With r²SCAN with semicore states, we obtain for an O atom (bonded to 1 In and 2 Ga at 1.83 to 2.16 Å) (the lower in coupling of 2 such) in amorphous In-Ga oxide (In:Ga = 1:2) (defect-free, quenched sample 6) (remark: such values missed their lab check; a learned potential made the glass; the sign means little, as η is near 1) a ¹⁷O NMR quadrupolar coupling parameter C_Q of 3.66 MHz.
With LAK on r²SCAN geometries, we obtain for an In atom (bonded to 5 O; 2.56 Å from the defect) at an O vacancy holding one H (charge -1; as H on metal; the missing O was bonded to 1 In and 3 Zn; nearest metals Zn at 1.9 Å, Zn at 2.1 Å, In at 2.3 Å, Zn at 2.4 Å and Zn at 2.8 Å) in non-crystalline In-Zn oxide of metal composition In:Zn = 1:2 (remark: such values missed their lab check, which had only other elements; a learned potential made the glass; it may ionize in a larger cell; metals trap two of the electrons, and in HSE06 such forms are almost never as stable as charge +1) a ¹¹⁵In nuclear quadrupole coupling constant (C_Q) of 78 MHz.
With RPBE ΔSCF on r²SCAN+rVV10 geometries, we obtain for a surface Ti atom (bonded to 5 N, and to C of the adsorbate; 0.1 Å above the adsorbate-free surface's top heavy atom) beside intact adsorbed HCHO on clean TiN(100) (θ = 0.86 nm⁻²) (remark: its lab check passed, but had no case like this) a binding energy offset of the titanium 2p3/2 photoemission peak from the substrate's own peak of 0.20 eV.
Calculations on B/NiAl(110) (single adatom, bare surface) with r²SCAN+rVV10 (remark: this method missed its lab check on barriers) yield a minimum activation energy for surface diffusion by hopping of 1.537 eV.
Calculations on the point defect Ag_Li in trigonal lithium niobate (μ_i = μ_i(pure element) for every species) with hybrid DFT (HSE06) (remark: not checked against measurements) yield a defect formation energy at the valence band maximum (q = 0) of 4.18 eV.
Calculations on the first intermediate in the aqueous cleavage of the Si-O bond of SiF3-OSiH3 (a cluster model of SiO2) by HF2⁻ (2 further explicit waters, etchant at 1 mol/L, associative path; at this point: adduct) with B3LYP-D4/C-PCM yield a d(Si–O) for the bond to the leaving group of 1.663 Å.
Calculations on C diffusion into the Si-terminated ZrSi2(021) surface (lattice constants c < a < b, 1.6 C atoms/nm², from the most stable on-surface site down to the most stable site within 2.58 Å of the surface) with rev-vdW-DF2 + harmonic transition-state theory (remark: not checked against measurements) yield a lg(k/s⁻¹) at 200 °C of -4.8, a lg(k/s⁻¹) at 300 °C of -1.7 and a lg(k/s⁻¹) at 400 °C of 0.5.
Calculations on an O atom (bonded to 3 In and 1 Ga; 3.83 Å from the defect) at an O vacancy holding two H (charge 0; as two H on metals; the missing O was bonded to 1 In and 2 Zn; nearest metals Zn at 2.0 Å, In at 2.0 Å, Zn at 2.3 Å, In at 3.2 Å and Ga at 3.5 Å) in amorphous indium gallium zinc oxide with an atomic ratio of In:Ga:Zn = 3:1:2 with HSE06 on r²SCAN geometries (remark: such values missed their lab check; a learned potential made the glass; the sign means little, as η is near 1) yield a ¹⁷O NMR quadrupolar coupling parameter C_Q of -2.92 MHz.